Simulation summary

Task: estimate the DFT (r2SCAN) result for a Si vacancy near the interface of nitrided SiO2 on 4H-SiC(11-20) (2.2 Å on the 4H-SiC side of interface 1) (remark: one site in one model; a metastable level in HSE06; a broken-symmetry spin state; the same calculation in HSE06 missed its lab check).
Answer: transition level above valence band of 4H-SiC (-1/-2) 1.79 eV